formula	case	theory	remark	energy to add one H relative to H<sub>2</sub> at 0 K, uncorrected [eV]
shorted metal-ferroelectric-metal structure of Pca2_1 Hf<sub>0.5</sub>Zr<sub>0.5</sub>O<sub>2</sub>(001) with W(110) as top and bottom electrodes	8 cation planes thick, ordered alloy, bcc W strained to fit the film, abrupt single-domain model, polarization counted from cubic fluorite, polarized from bottom to top, with one added H atom in the top electrode, one per 79 Å², neutral cell	PBEsol with a finer k-mesh on r2SCAN+rVV10 geometries	not checked against measurements	0.27